Simulation summary

crystal & system & functional & remark & k_B T² d ln k_des/dT for molecular desorption at 250 °C [eV] & log10(k_des/s⁻¹) for molecular desorption at 150 °C & log10(k_des/s⁻¹) for molecular desorption at 250 °C & log10(k_des/s⁻¹) for molecular desorption at 350 °C \\
\hline
amorphous SiO₂ with 4.1 OH/nm² & tricarbonyl(trimethylenemethane)ruthenium adsorbed on a full inhibitor layer of HCOOH (bound by HCOOH + OH* → CHO2* + H2O; 4.1 per nm²), less one molecule per cell,, cell footprint 1.45 nm² & transition-state theory on optB88-vdW//r²SCAN+rVV10 & not checked against measurements; one patch of a glass that a learned potential made; the slab has a lower form; with estimated vibrations & 0.62 & 10.1 & 11.5 & 12.5 \\